Simulation summary

Compound; Symmetry; Theory; Result
Cu₆V₂S₄TeSe₃; No. 8; r2SCAN meta-GGA; "volumetric mass density 4.818 g cm⁻³; mean nearest-neighbour distance 2.279 Å; a-axis lattice constant 13.31 Å; unit-cell edge length b 7.974 Å; unit-cell edge length c 7.651 Å; ∠(a, c) of the conventional cell 124.1 deg"
Hf5Zr3Pt2Cu2; Cm; r2SCAN meta-GGA; "volumetric mass density 12.13 g cm⁻³; mean nearest-neighbour distance 2.837 Å; a-axis lattice constant 9.115 Å; unit-cell edge length b 9.125 Å; unit-cell edge length c 5.994 Å; ∠(a, c) of the conventional cell 112.4 deg"
Ti₁₅In₆BiAs₂; No. 69; r2SCAN meta-GGA; "volumetric mass density 6.868 g cm⁻³; mean nearest-neighbour distance 2.822 Å; a-axis lattice constant 5.853 Å; unit-cell edge length b 16.64 Å; unit-cell edge length c 17.53 Å; mean Bi–neighbor distance (12 nearest neighbors) 2.931 Å"
Zr₄N₄AtI₃; No. 42; HSE06+D3; "volumetric mass density 5.623 g cm⁻³; mean nearest-neighbour distance 2.419 Å; a-axis lattice constant 7.469 Å; unit-cell edge length b 8.184 Å; unit-cell edge length c 19.55 Å; mean At–neighbor distance (2 nearest neighbors) 3.038 Å"